{"formula": "NbRb3O4", "sg": "I-42m", "xc": "SCAN", "remark": "doubtful: it includes the strain energy of another functional's geometry", "heat of formation [eV/atom]": -2.4}
{"formula": "Al3PdPt2Hf3", "sg": "P-62m", "xc": "SevenNet-l3i5 (machine-learned potential)", "heat of formation [eV/atom]": -1.0}
{"formula": "SiW2AlC2", "sg": "P63/mmc", "xc": "DFT (PBEsol)", "heat of formation [eV/atom]": 0.1}
{"formula": "ordered In0.25Al0.75P0.25As0.75", "sg": "P3m1", "xc": "HSE06 hybrid DFT", "remark": "doubtful: it includes the strain energy of another functional's geometry", "heat of formation [eV/atom]": -0.5}
{"formula": "GaTi2C", "sg": "R3m", "xc": "HSE06 hybrid DFT", "remark": "doubtful: it includes the strain energy of another functional's geometry", "heat of formation [eV/atom]": -0.9}
{"formula": "VLa4P2Se", "sg": "P2/m", "xc": "DFT (PBEsol)", "remark": "not the ground state", "heat of formation [eV/atom]": -1.0}
{"formula": "V4TaZr", "sg": "I212121", "xc": "DFT (PBEsol)", "heat of formation [eV/atom]": 0.0}
{"formula": "ordered CoPdGe0.5Si0.5", "sg": "P4mm", "xc": "DFT-LDA", "remark": "doubtful", "heat of formation [eV/atom]": -0.2}
{"formula": "ZnPbMg2Te4", "sg": "Pm", "xc": "DFT-LDA", "remark": "doubtful: it includes the strain energy of another functional's geometry", "heat of formation [eV/atom]": -0.5}
{"formula": "Ru2Sc", "sg": "Fd-3m", "xc": "HSE06 hybrid DFT", "heat of formation [eV/atom]": -0.4}
{"formula": "ZnSr2AsPO8", "sg": "R3m", "xc": "DFT-LDA", "remark": "doubtful: it includes the strain energy of another functional's geometry", "heat of formation [eV/atom]": -2.4}
{"formula": "Au2SrGeS2Se2", "sg": "P21212", "xc": "rSCAN", "remark": "doubtful: it includes the strain energy of another functional's geometry", "heat of formation [eV/atom]": -0.8}
{"formula": "GaU", "sg": "Cmmm", "case": "initial space group Cmmm", "xc": "r2SCAN meta-GGA", "remark": "doubtful", "heat of formation [eV/atom]": 0.0}
{"formula": "SnZnAl2N4", "sg": "Pm", "xc": "RPA@r2SCAN", "remark": "doubtful: it includes the strain energy of another functional's geometry", "heat of formation [eV/atom]": -0.8}
{"formula": "C8H18N2S4", "sg": "C2/m", "xc": "r2SCAN+D3(BJ)-ATM", "heat of formation [eV/atom]": -0.2}
{"formula": "ordered Al0.5Ga0.5TaO4", "sg": "Cm", "xc": "r2SCAN meta-GGA", "heat of formation [eV/atom]": -3.0}
{"formula": "Y2As", "sg": "P4/nmm", "xc": "HSE06 hybrid DFT", "heat of formation [eV/atom]": -1.1}
{"formula": "AlScSi2", "sg": "P-3m1", "xc": "r2SCAN meta-GGA", "heat of formation [eV/atom]": -0.4}
{"formula": "In2CS", "sg": "P-4m2", "xc": "DFT (PBEsol)", "heat of formation [eV/atom]": 0.2}
{"formula": "Fe3Co2Ni5", "sg": "P3m1", "xc": "DFT (PBEsol)", "heat of formation [eV/atom]": 0.0}
{"formula": "GeS (germanium(II) sulfide)", "sg": "Pmma", "xc": "r2SCAN+rVV10", "heat of formation [eV/atom]": -0.3, "lab value": "GeS (Pnma): formation enthalpy = -69 kJ/mol (298 K)"}
{"formula": "Al5Cd", "sg": "Pmma", "xc": "PET-OMat-S (machine-learned potential)", "heat of formation [eV/atom]": 0.1}
{"formula": "AlTiPt6", "sg": "P4/mmm", "xc": "DFT (PBEsol)", "heat of formation [eV/atom]": -0.8}
{"formula": "ReV2S4Se2", "sg": "P3m1", "xc": "rVV10", "heat of formation [eV/atom]": -0.7}
{"formula": "Ti5C2N3", "sg": "Immm", "xc": "r2SCAN meta-GGA", "heat of formation [eV/atom]": -1.6}
{"formula": "NiPdFe", "sg": "Imm2", "xc": "r2SCAN meta-GGA", "remark": "doubtful: it includes the strain energy of another functional's geometry", "heat of formation [eV/atom]": -0.1}
{"formula": "CrBaSe3", "sg": "Pm-3m", "xc": "HSE06 hybrid DFT", "remark": "not the ground state; doubtful: it includes the strain energy of another functional's geometry", "heat of formation [eV/atom]": -1.1}
{"formula": "CuSbTe3", "sg": "Cmc21", "xc": "HSE06 hybrid DFT", "heat of formation [eV/atom]": -0.1}
{"formula": "HfSn2PtSe8", "sg": "P2/m", "xc": "DFT-LDA", "remark": "doubtful: it includes the strain energy of another functional's geometry", "heat of formation [eV/atom]": -0.5}
{"formula": "InCuNi2", "sg": "P4/mmm", "xc": "SCAN+rVV10", "heat of formation [eV/atom]": 0.0}
{"formula": "Pb4CdTe5", "sg": "P-6m2", "xc": "PET-MAD-S 1.6 (machine-learned potential)", "heat of formation [eV/atom]": -0.4}
{"formula": "PdSe (palladium monoselenide)", "sg": "Fm-3m", "xc": "HSE06 hybrid DFT", "remark": "doubtful: it includes the strain energy of another functional's geometry", "heat of formation [eV/atom]": -0.3}